Computed values

oxygen vacancy with incorporated hydrogen near the interface between amorphous Al$_{2}$O$_{3}$ and the amorphous SiO$_{2}$ beneath it, at a depth of 2.1 Å in amorphous Al$_{2}$O$_{3}$ from interface 1; HSE06 hybrid DFT (remark: one site in one model; a metastable level; the passivant doesn't stay bonded at the defect; an unsure charge correction; its depth differs with its charge; this method missed its lab check); transition level above valence band of amorphous Al2O3 (+3/+2) 3.61 eV